{"compound": "H/Ge(110) surface, H-covered everywhere but the reaction site", "system": "reaction Si2Cl6(g) → Si2Cl5* + Cl* (dissociative adsorption) at two bonded surface atoms (bare Ge and bare Ge), 1.36 nm² cell", "method": "HSE06-D3(BJ)//r2SCAN+rVV10", "remark": "not checked against measurements", "adsorption energy prior to reaction, negative for binding [eV]": -0.66, "reaction energy with the separated reactants as the zero of energy, to the product [eV]": -1.79}
{"compound": "a-Si3N4 surface at coverages of 4.3 nm⁻² for NH2 and 4.3 nm⁻² for NH", "system": "etch step (*N)3SiF + HCl(g) → (*N)2SiClF + *NH (HCl breaking the Si-N back bond), at the Si that starts bonded to F at 1.60, N at 1.73, N at 1.76 and N at 1.78 Å, whose 1.73 Å bond breaks, 1.16 nm² cell", "method": "rev-vdW-DF2//r2SCAN+rVV10", "remark": "not checked against measurements; a proton is already shared or passed in the adsorbed state; one patch of a glass that a learned potential made; one site of one small amorphous model; the surface is metastable, as it has a lower form", "pre-reaction adsorption energy (negative = favorable) [eV]": -1.04}
{"compound": "hydroxylated hexagonal La2O3(0001), with 10.0 OH per nm²", "system": "reaction OH* + NH3 → NH2* + H2O (surface group's replacement), 1.20 nm² cell", "method": "ωB97M-V//r2SCAN+rVV10", "remark": "not checked against measurements", "adsorption energy prior to reaction, negative for binding [eV]": -0.56, "reaction energy from separated reactants to separated products, best site found [eV]": 0.87}
{"compound": "otherwise H-saturated Ge(001)(2×1)", "system": "reaction BCl3(g) → BCl2* + Cl* (dissociative adsorption; BCl2 goes to the Ge atom and Cl to the Sn atom) at the two atoms of one dimer (bare Ge and bare Sn), 2.56 nm² cell", "method": "HSE06-D3(BJ)//r2SCAN+rVV10 with a ωB97M-V cluster correction", "remark": "not checked against measurements", "adsorption energy prior to reaction, negative for binding [eV]": -0.77, "reaction energy with the separated reactants as the zero of energy, to the product [eV]": -1.60}
{"compound": "α-cristobalite SiO2(101) with 4.9 single silanols per nm²", "system": "reaction O-BCl2* + H2O2 → O-BCl(OOH)* + HCl (co-reactant's ligand exchange; following O-H* + BCl3 → O-BCl2* + HCl; the grafted B is bonded to one O of the surface), 1.63 nm² cell", "method": "HSE06-D3(BJ)//r2SCAN+rVV10 with a ωB97M-V cluster correction", "remark": "not checked against measurements", "adsorption energy prior to reaction (negative values indicate binding) [eV]": -0.77, "ΔE_rxn (separated reactants → separated products) [eV]": -0.40, "E(adsorbed products before desorption) − E(separated reactants) [eV]": -0.85, "ΔE_des (gaseous product) [eV]": 0.45}
{"compound": "H-covered InN(0001)", "system": "reaction H2O(g) + H* → OH* + H2(g) (exchange with a surface group; the molecule's H atom bonds to the surface group's H atom, and the rest of the molecule stays on the surface) at a surface In atom, H on three top atoms in four, 1.30 nm² cell", "method": "RPBE//r2SCAN+rVV10", "remark": "not checked against measurements", "adsorption energy prior to reaction, negative for binding [eV]": -0.56, "ΔE_rxn from the separated reactants to the separated products [eV]": -0.28, "energy of reaction from isolated reactants to adsorbed products, before any product desorbs [eV]": -0.20, "energy required to desorb the gaseous product [eV]": -0.08}
{"compound": "Br/Si(100)-(2×1) with Br-Si-Si-Br dimers", "system": "etch step (*Si)2(*SiBr)SiBr + Cl2(g) → (*Si)2SiBrCl + *SiBrCl (Cl2 breaking the Si-Si dimer bond), 1.18 nm² cell", "method": "HSE06-D3(BJ)//r2SCAN+rVV10 with a ωB97M-V cluster correction", "remark": "not checked against measurements", "pre-reaction adsorption energy (negative = favorable) [eV]": -0.17, "product energy minus the sum of the isolated reactant energies [eV]": -1.05}
{"compound": "clean InAs(001)-(2×4)β2", "system": "reaction GaCl3(g) → GaCl2* + Cl* (dissociative adsorption; GaCl2 goes to the As atom and Cl to the In atom) at a threefold atom at the trench's edge and the dimer atom that it bears (bare In and bare As), 2.96 nm² cell", "method": "RPBE//r2SCAN+rVV10", "remark": "not checked against measurements", "adsorption energy prior to reaction, negative for binding [eV]": -0.75, "reaction energy with the separated reactants as the zero of energy, to the product [eV]": -0.18}
{"compound": "bare GaAs(111)A-(2×2)", "system": "reaction Ga(C2H5)3(g) → Ga(C2H5)2* + C2H5* (dissociative adsorption; Ga(C2H5)2 goes to the As atom and C2H5 to the Ga atom) at two bonded surface atoms (bare Ga and bare As), 1.66 nm² cell", "method": "RPBE//r2SCAN+rVV10", "remark": "not checked against measurements", "adsorption energy prior to reaction, negative for binding [eV]": 0.44, "reaction energy with the separated reactants as the zero of energy, to the product [eV]": 0.08}
{"compound": "amorphous AlOF", "system": "ligand transfer F* + HCOOH → HCOO* + HF, which hands HCOO to a top Al atom (originally bonded to 4 F and 2 O), 1.39 nm² cell", "method": "r2SCAN+rVV10", "remark": "not checked against measurements; one site of one small amorphous model; other bonds change too; the starting site has a lower form", "pre-reaction adsorption energy, negative for a bound state [eV]": -1.99, "energy of reaction from the isolated reactants to the adsorbed products, without desorption [eV]": -0.38}
{"compound": "fluorinated β-Ga2O3 (010) surface with an F coverage of 11.6 nm⁻²", "system": "ligand transfer F* + AlCl(CH3)2 → Cl* + AlF(CH3)2, which hands Cl to a top Ga atom (originally bonded to 3 F and 2 O), 1.37 nm² cell", "method": "ωB97M-V//r2SCAN+rVV10", "remark": "not checked against measurements; the surface is metastable, as it has a lower form", "pre-reaction adsorption energy, negative for a bound state [eV]": -2.32, "energy of reaction from the isolated reactants to the adsorbed products, without desorption [eV]": -2.23}
{"compound": "otherwise H-saturated 3C-SiC(001)-2×1 slab", "system": "reaction SiCl2(g) → SiCl2* (addition to dangling bonds; one Si atom bonds to the bare site) at a bare Si atom, a neighbouring Si bears H, 1.52 nm² cell", "method": "ωB97M-V//r2SCAN+rVV10", "remark": "not checked against measurements", "adsorption energy prior to reaction, negative for binding [eV]": -0.42, "reaction energy with the separated reactants as the zero of energy, to the product [eV]": -1.59}
{"compound": "Ir(111), with a quarter layer of O in fcc hollows (2×2)", "system": "reaction Pt(MeCp)Me3 → Pt(MeCp)Me2* + Me* (dissociative adsorption), 1.02 nm² cell", "method": "rev-vdW-DF2//r2SCAN+rVV10", "remark": "not checked against measurements", "adsorption energy prior to reaction, negative for binding [eV]": -1.02, "reaction energy with the separated reactants as the zero of energy, to the product [eV]": -2.06}
{"compound": "bare amorphous InGaZnO4", "system": "reaction SiH2Cl2 → SiH2Cl* + Cl* (dissociative adsorption), 1.16 nm² cell", "method": "rev-vdW-DF2//r2SCAN+rVV10", "remark": "not checked against measurements; one patch of a glass that a learned potential made", "adsorption energy prior to reaction (negative values indicate binding) [eV]": -1.00}
{"compound": "(100) facet of LiF", "system": "ligand transfer F* + TiBr4 → Br* + TiFBr3, which hands Br to a top Li atom (originally bonded to 5 F), 1.18 nm² cell", "method": "rev-vdW-DF2//r2SCAN+rVV10", "remark": "not checked against measurements", "pre-reaction adsorption energy, negative for a bound state [eV]": -0.28, "ΔE_rxn (separated reactants → separated products) [eV]": 0.24}
{"compound": "(0001) surface of fluorinated α-Al2O3, 10.2 F atoms/nm²", "system": "ligand transfer F* + B(CH3)3 → CH3* + BF(CH3)2, which hands CH3 to a top Al atom (originally bonded to 2 O and 2 F), 1.37 nm² cell", "method": "rev-vdW-DF2//r2SCAN+rVV10", "remark": "not checked against measurements; the starting site has a lower form", "pre-reaction adsorption energy, negative for a bound state [eV]": -0.24, "ΔE_rxn (separated reactants → separated products) [eV]": 0.04, "energy of reaction from the isolated reactants to the adsorbed products, without desorption [eV]": -0.10, "E_des(product) [eV]": 0.14}
{"compound": "TiN(111), with a full layer of O in the places of the next N, and H on one O in three", "system": "reaction O-H* + AlMe3 → O-AlMe2* + CH4 (first ligand exchange), 0.93 nm² cell", "method": "rev-vdW-DF2//r2SCAN+rVV10", "remark": "not checked against measurements", "adsorption energy prior to reaction, negative for binding [eV]": -1.46, "ΔE_rxn from the separated reactants to the separated products [eV]": -1.91, "reaction energy from separated reactants to separated products, best site found [eV]": -2.30, "energy of reaction from isolated reactants to adsorbed products, before any product desorbs [eV]": -2.05, "energy required to desorb the gaseous product [eV]": 0.14}
{"compound": "defective α-AlF3(01-12) surface with one AlF3 added as an ad-unit", "system": "ligand transfer F* + HI → I* + HF, which hands I to the added Al atom (originally bonded to 5 F), 1.92 nm² cell", "method": "HSE06-D3(BJ)//r2SCAN+rVV10", "remark": "not checked against measurements", "pre-reaction adsorption energy, negative for a bound state [eV]": -0.82, "ΔE_rxn (separated reactants → separated products) [eV]": 0.33, "energy of reaction from the isolated reactants to the adsorbed products, without desorption [eV]": -0.13, "E_des(product) [eV]": 0.46}
{"compound": "hydroxylated wurtzite ZnO(0001) (5.6 bridging OH nm⁻²)", "system": "reaction O-SnBr3* + H2O → O-SnBr2(OH)* + HBr (co-reactant's ligand exchange; following O-H* + SnBr4 → O-SnBr3* + HBr; the grafted Sn is bonded to one O and one OH of the surface), 1.08 nm² cell", "method": "ωB97M-V//r2SCAN+rVV10", "remark": "not checked against measurements; the polar slab has an unscreened field; the reference surface relaxed to a lower form", "adsorption energy prior to reaction, negative for binding [eV]": -1.34}
{"compound": "clean GaAs(110)", "system": "reaction Ga(CH3)3(g) → Ga(CH3)2* + CH3* (dissociative adsorption; Ga(CH3)2 goes to the N atom and CH3 to the Ga atom) at two bonded surface atoms (bare Ga and bare N), 1.35 nm² cell", "method": "RPBE//r2SCAN+rVV10", "remark": "not checked against measurements; the adsorbed state is at another site", "adsorption energy prior to reaction, negative for binding [eV]": 0.18}
{"compound": "bare Ta(110)", "system": "reaction AlMe3 → AlMe2* + Me* (dissociative adsorption), 1.23 nm² cell", "method": "RPBE//r2SCAN+rVV10", "remark": "not checked against measurements", "adsorption energy prior to reaction, negative for binding [eV]": -0.78, "reaction energy with the separated reactants as the zero of energy, to the product [eV]": -1.34, "energy of the product at the best site found, relative to the separated reactants [eV]": -1.44}
{"compound": "(10-14) facet of NiCl2", "system": "ligand transfer Cl* + CH3COOH → CH3COO* + HCl, which hands CH3COO to a top Ni atom (originally bonded to 5 Cl), 1.44 nm² cell", "method": "HSE06-D3(BJ)//r2SCAN+rVV10", "remark": "not checked against measurements", "pre-reaction adsorption energy, negative for a bound state [eV]": -0.95, "ΔE_rxn (separated reactants → separated products) [eV]": 0.38, "energy of reaction from the isolated reactants to the adsorbed products, without desorption [eV]": 0.27, "E_des(product) [eV]": 0.11}
{"compound": "MgCl2(10-14)", "system": "ligand transfer Cl* + HI → I* + HCl, which hands I to a top Mg atom (originally bonded to 5 Cl), 1.56 nm² cell", "method": "HSE06-D3(BJ)//r2SCAN+rVV10", "remark": "not checked against measurements", "pre-reaction adsorption energy, negative for a bound state [eV]": -0.39, "ΔE_rxn (separated reactants → separated products) [eV]": -0.03, "energy of reaction from the isolated reactants to the adsorbed products, without desorption [eV]": 0.20}
{"compound": "β-ZrF4(100) with one added ZrF4 unit", "system": "ligand transfer F* + Si(CH3)4 → CH3* + SiF(CH3)3, which hands CH3 to the added Zr atom (originally bonded to 6 F), 1.54 nm² cell", "method": "HSE06-D3(BJ)//r2SCAN+rVV10", "remark": "not checked against measurements", "pre-reaction adsorption energy, negative for a bound state [eV]": -0.45, "ΔE_rxn (separated reactants → separated products) [eV]": 0.74, "energy of reaction from the isolated reactants to the adsorbed products, without desorption [eV]": -0.15, "E_des(product) [eV]": 0.89}